Simulation summary

Ni3Fe2Sb(PO4)6 [R3] | r²SCAN+U | nearest-neighbour P–O distance 1.48 Å | nearest-neighbour Sb–O distance 1.92 Å | nearest-neighbour Ni–O distance 1.94 Å | nearest-neighbour Fe–O distance 1.97 Å